A neutral Ag vacancy in YAgSeTe in Cmm2 (32-atom cell) was studied in HSE06, where its computed max. energy gap near E_F equals 1.313 eV and its computed ε(lowest unoccupied) − ε(highest occupied) equals 0.000 eV.
Within MS2, monoclinic Be2CdSe2S in #9 (remark: doubtful: it includes the strain energy of another functional's geometry) is found to have a mixing enthalpy with respect to Cc CdBe2S3 and Cc CdBe2Se3 of 5.495 meV per atom.
Within SCAN+rVV10, P substituting for N in HfMoN in P3m1 (1 in 9) (remark: doubtful: it includes the strain energy of another functional's geometry) is found to have a substitutional energy of 1.31 eV.
When PtS (P42/mmc) is measured, the band gap is 0.64 eV (tetragonal, B17, polycrystal, thermal gap, p-type). Within SOGGA, tetragonal platinum(II) sulfide in #131 is found to have a computed max. energy gap near E_F of 0.511 eV and a computed ε(lowest unoccupied) − ε(highest occupied) of 0.511 eV.
Within HSE06, the (11-20) face of rhombohedral CuCoO3 in #148 (7.2-Å-thick slab) (remark: doubtful: it includes the strain energy of another functional's geometry) is found to have a γ_surf of -0.16 J m⁻².
The (001) face of tetragonal Pd4CaP2 in #136 (5.5-Å-thick slab) was studied in HISS (remark: doubtful: it includes the strain energy of another functional's geometry), where its γ_surf equals 1.19 J m⁻².
monoclinic ordered Ba0.5Sr1.5LaO3 in #5 was studied in TM (remark: doubtful: it includes the strain energy of another functional's geometry), where its mixing enthalpy with respect to Immm Ba2LaO3 and Immm Sr2LaO3 equals 5.527 meV per atom.
A neutral Ca-on-Pb antisite in monoclinic PbCaSr2Se4 in #10 (32-site supercell, all Δμ = 0 relative to the elemental phases) was studied in vdW-DF-cx (remark: doubtful: it includes the strain energy of another functional's geometry), where its formation energy E_f equals -3.09 eV.